Task: estimate the HISS result for a near-interface O vacancy with added SH, for a-HfO2 on a-In2O3 (0.6 Å into the a-In2O3 from interface 1) (remark: one site in one model; shallow levels aren't counted; the passivant doesn't stay bonded at the defect; includes a wider rearrangement of the stack).
Answer: preferred charge state for a Fermi level at the valence band top of amorphous In2O3 3 e and most stable charge state when E_F lies at the CBM of a-In2O3 1 e